Simulation summary

Formula; Symmetry; Case; Functional; Remark; Ionization energy [eV]
BaSb₂B₄O₁₂; C2/c; (001) surface plane, outermost layer a half layer of Sb, subsurface O, from the bulk band edges; DFT (r2SCAN); -; 7.21
MgHgS2; P-4m2; (112) surface, ending in MgHgS2 over MgHgS2, from the bulk band edges; hybrid DFT (HSE06); -; 6.62
Ho₂CF₂; P-3m1; (0001) surface plane, outermost layer F, subsurface Ho, from the bulk band edges; DFT (r2SCAN); 4f levels left out; 4.04
AlCr5Se8; F-43m; (100) surface, ending in half a plane of Cr over 2 Se, from the bulk band edges; DFT (r2SCAN); -; 4.98
MgHgO2; R-3m; (01-12) surface, ending in O over MgHg, from the bulk band edges; hybrid DFT (HSE06); -; 6.78
BaZnMnF₆; P312; (10-10) surface plane, outermost layer a half layer of BaF₂, subsurface Zn, from the bulk band edges; r²SCAN+U; -; 5.86
MnCrF₄; P2₁/c; (001) surface plane, outermost layer F, subsurface F and MnCr, from the bulk band edges; r²SCAN+U; -; 4.94
schafarzikite-type MnSb₂O₄; -; (210) surface plane, outermost layer a half layer of Mn, subsurface SbO₂, from the bulk band edges; r²SCAN+U; -; 4.69
ZrAuIn; F-43m; (311) surface, ending in half a plane of Au over Zr, from the bulk band edges; hybrid DFT (HSE06); -; 3.88
Sr₂SiS₄; P2₁/m; (10-1) surface plane, outermost layer Sr, subsurface S, from the bulk band edges; hybrid DFT (HSE06); -; 5.06
Ga₂GeS; I-42d; (001) surface plane, outermost layer a half layer of Ga, subsurface GeS, from the bulk band edges; DFT (r2SCAN); -; 4.92
W₃TeO₁₂; P1; (100) surface plane, outermost layer 2 O, subsurface O and WTe, from the bulk band edges; hybrid DFT (HSE06); -; 10.44
V₂Te₂O₉; Fdd2; (110) surface plane, outermost layer O, subsurface O, O, Te, VO, TeO, VO₃ and 2 O, from the bulk band edges; DFT (r2SCAN); -; 8.39
MgNb₂S₄; Pnnm; (010) surface plane, outermost layer a half layer of Mg, subsurface 2 S, from the bulk band edges; hybrid DFT (HSE06); -; 2.40
SnGeO₄; Cmmm; (110) surface plane, outermost layer O, subsurface Sn, from the bulk band edges; DFT (r2SCAN); -; 8.48
double perovskite Sr₂GdSbO₆; -; (010) surface plane, outermost layer O, subsurface O and SrO, from the bulk band edges; DFT (r2SCAN); -; 6.36